Simulation summary

We ran VASP (LDA) on Ce-activated {Y6Ca4Lu2}[Al4Hf4](Al12)O48 and found that its emission transition energy is 2.594 eV and its phonon broadening at 300 K is 226 meV. We ran ΔSCF with PBEsol on Ce-activated {Ca6Y6}[Al4Hf4](Al10Si2)O48 and found that its emission transition energy is 2.665 eV.